Simulation summary

When the gas-phase dissociative electron attachment e⁻ + RuO(OH) → RuO⁻ + OH is calculated with B2GP-PLYP-D3(BJ)//ωB97X-D3(BJ) (remark: not checked against measurements; a ground state's spin is unsure; spin-contaminated), the thermodynamic energy threshold E_thr at 0 K is 2.67 eV.
We ran PBE0-D3(BJ)//ωB97X-D3(BJ) on the process VI3(g) + e⁻ → VI2(g) + I⁺(g) + 2e⁻ (remark: not checked against measurements; includes a large, rough spin-orbit shift) and found that its thermodynamic energy threshold E_thr at 0 K is 12.47 eV.
When the gas-phase dissociative ionization e⁻ + Ru(allyl)2(CO) → Ru(allyl)(CO) + allyl⁺ + 2 e⁻ is calculated with PBE0-D3(BJ)//ωB97X-D3(BJ) (remark: not checked against measurements), the thermodynamic energy threshold E_thr at 0 K is 10.97 eV.
We ran ωB97M-V//ωB97X-D3(BJ) on the gas-phase ion-pair formation e⁻ + FeCp(SiH3)(CO)2 → FeCp(SiH3)(CO)⁻ + CO⁺ + e⁻ (remark: not checked against measurements; the double hybrid and the other functionals disagree) and found that its thermodynamic energy threshold E_thr at 0 K is 14.33 eV.
When the gas-phase ion-pair formation e⁻ + WOF4(AsH3) → WOF4⁻ + AsH3⁺ + e⁻ is calculated with PBE0-D3(BJ)//ωB97X-D3(BJ) (remark: not checked against measurements), the thermodynamic energy threshold E_thr at 0 K is 7.76 eV.
We ran B2GP-PLYP-D3(BJ)//ωB97X-D3(BJ) on the gas-phase dissociative ionization e⁻ + Li(MeCp) → Li⁺ + MeCp + 2 e⁻ (remark: not checked against measurements) and found that its thermodynamic energy threshold E_thr at 0 K is 8.95 eV.
When the gas-phase dissociative ionization e⁻ + CoCl(tmeda) → CoCl⁺ + tmeda + 2 e⁻ (tmeda: tetramethylethylenediamine) is calculated with ωB97M-V//ωB97X-D3(BJ) (remark: not checked against measurements), the thermodynamic energy threshold E_thr at 0 K is 10.88 eV.
When the gas-phase dissociative ionization e⁻ + Si(NH2)(NMe2)3 → Si(NMe2)3 + NH2⁺ + 2 e⁻ is calculated with ωB97M-V//ωB97X-D3(BJ) (remark: not checked against measurements), the thermodynamic energy threshold E_thr at 0 K is 15.94 eV.
When the gas-phase dissociative electron attachment e⁻ + MoCl4(OMe) → MoCl4 + OCH3⁻ is calculated with ωB97M-V//ωB97X-D3(BJ) (remark: not checked against measurements), the thermodynamic energy threshold E_thr at 0 K is 0.65 eV.
When the reaction Si(CF3)Cl(g) + e⁻ → SiCl⁺(g) + CF3(g) + 2e⁻ is calculated with PBE0-D3(BJ)//ωB97X-D3(BJ) (remark: not checked against measurements), the thermodynamic energy threshold E_thr at 0 K is 10.18 eV.
When the gas-phase dissociative ionization e⁻ + TeO(OH) → Te(OH)⁺ + O + 2 e⁻ is calculated with ωB97M-V//ωB97X-D3(BJ) (remark: not checked against measurements), the thermodynamic energy threshold E_thr at 0 K is 12.31 eV.
When the gas-phase dissociative electron attachment e⁻ + nOctSH → CH3CH2CH2CH2CH2CH2CH2CH2S + H⁻ (parent molecule: 1-octanethiol) is calculated with ωB97M-V//ωB97X-D3(BJ) (remark: not checked against measurements), the thermodynamic energy threshold E_thr at 0 K is 2.90 eV.
We ran PBE0-D3(BJ)//ωB97X-D3(BJ) on the gas-phase electron-impact dissociative ionization e + SOF2 → SOF⁺ + F + 2e (remark: not checked against measurements) and found that its thermodynamic energy threshold E_thr at 0 K is 13.84 eV.
When the process W(O)H(g) + e⁻ → WO(g) + H⁺(g) + 2e⁻ is calculated with CCSD(T)//ωB97X-D3(BJ) (remark: not checked against measurements; some of this molecule's thresholds have a large triples correction; a ground state's spin is unsure), the thermodynamic energy threshold E_thr at 0 K is 16.18 eV.
We ran CCSD(T)//ωB97X-D3(BJ) on the gas-phase dissociative ionization e⁻ + AlMe(SiMe3) → Al(SiMe3)⁺ + CH3 + 2 e⁻ (remark: not checked against measurements) and found that its thermodynamic energy threshold E_thr at 0 K is 8.80 eV.
When the gas-phase dissociative electron attachment e⁻ + PH(OMe) → PH + OCH3⁻ is calculated with PBE0-D3(BJ)//ωB97X-D3(BJ) (remark: not checked against measurements), the thermodynamic energy threshold E_thr at 0 K is 1.82 eV.